First-principles data

1. gold vanadium fluoride AuVF6 (R-3): PBEsol+U cell volume per atom 13.0 A^3/atom
2. Hf3Ni4 (I4/mmm): r²SCAN+rVV10 density of electronic states g(E) within roughly 0.2 eV on either side of the Fermi level 0.894 states/eV per atom